RhSbF₈ [C2/m]
functional: r²SCAN+rVV10
cell volume per atom: 15 Å³/atom